First-principles data

Crystal, Space group, System, Method, Remark, Isotropic hyperfine coupling constant of ⁵⁹Co [MHz], ⁵⁹Co dipolar hyperfine term A_dip (A_∥ = A_iso + 2A_dip) [MHz]
monoclinic zirconium(IV) oxide, -, "substitutional Co on the Zr site (Co_Zr), charge 0, spin 5/2, about C1 symmetry, nucleus: Co with 6 O at 1.84 to 2.15 Å, part of the defect and with the most spin", DD-PBE0 on HSE06 geometries, "transition-metal guests' couplings missed their lab check; the orbital term is left out, and may be large", -126, 35.3
zinc-blende Si0.5Ge0.5, -, "Co interstitial (Co_i), an ordered alloy, charge 0, spin 3/2, about Td symmetry, nucleus: Co with 4 Si at 2.44 to 2.45 Å and 6 Ge at 2.80 to 2.81 Å, part of the defect and with the most spin", HSE06, "transition-metal guests' couplings missed their lab check; the orbital term is left out, and may be large", 281, 0.00
InGaZnO4, P2/m, "Co on Ga's site, Ga and Zn ordered in rows, charge -1, spin 3/2, about Cs symmetry, nucleus: Co with 5 O at 2.00 to 2.26 Å, part of the defect and with the most spin", HSE06, "transition-metal guests' couplings missed their lab check; the orbital term is left out, and may be large", -157, -12.4
tetragonal rutile tin(IV) oxide, -, "substitutional Co on the Sn site (Co_Sn), charge 0, spin 1/2, about D2h symmetry, nucleus: Co with 6 O at 1.91 to 1.93 Å, part of the defect and with the most spin", DD-PBE0 on HSE06 geometries, "transition-metal guests' couplings missed their lab check; the orbital term is left out, and may be large", -115, -137
diamond cubic Si, Fd-3m, "Sn on Si's site next to interstitial Co, charge +1, spin 1, about C2v symmetry, nucleus: Co with 9 Si at 2.40 to 2.77 Å and 1 Sn at 2.85 Å, part of the defect and with the most spin", PBEsol on HSE06 geometries, "transition-metal guests' couplings missed their lab check; the orbital term is left out, and may be large", -84.1, -3.67